Computed values

Formula; Theory; Remark; Result; observed
cesium auride (110) (Pm-3m)/gallium antimonide (110) (F-43m) interface; r²SCAN+rVV10 with HSE06 band edges; -; "valence offset (film less substrate) -1.23 eV; conduction offset (film less substrate) -0.77 eV"; -
indium antimonide (110) (F-43m)/CdZnTe2(112) (P-4m2) [zincblende (110)] interface, fit 2; r²SCAN+rVV10 with dielectric-dependent hybrid r²SCAN band edges; not checked against measurements; "valence offset (film less substrate) 0.85 eV; conduction offset (film less substrate) -0.89 eV"; -
aluminum phosphide (110) (F-43m)/zinc germanium phosphide (110) (I-42d) interface, fit 4; r²SCAN+rVV10 with dielectric-dependent hybrid r²SCAN band edges; this method missed its lab check; "valence offset (film less substrate) -0.76 eV; conduction offset (film less substrate) -0.09 eV"; -
zirconium disulfide (0001) (P-3m1)/tin monoxide (001) (P4/nmm) interface; r²SCAN+rVV10 with HSE06 band edges; -; "valence offset (film less substrate) -1.35 eV; conduction offset (film less substrate) 0.08 eV"; -
calcium stannate (01-12) (R-3)/strontium oxide (100) (Fm-3m) interface; r²SCAN+rVV10 with HSE06 band edges; -; "valence offset (film less substrate) -1.03 eV; conduction offset (film less substrate) -1.00 eV"; -
gallium antimonide (110) (F-43m)/boron nitride (110) (F-43m) interface; r²SCAN+rVV10 with HSE06 band edges; -; "valence offset (film less substrate) 2.28 eV; conduction offset (film less substrate) -2.90 eV"; -
F-43m AlP(110) on Fd-3m Si(110); HSE06 hybrid DFT; -; valence offset (film less substrate) -1.11 eV; the interface of AlP with Si: valence band offset 1.35 eV (Si's edge is the higher)
aluminum arsenide (110) (F-43m)/strontium zirconate (001) (Pnma) interface; r²SCAN+rVV10 with HSE06 band edges; -; "valence offset (film less substrate) 3.45 eV; conduction offset (film less substrate) 0.13 eV"; -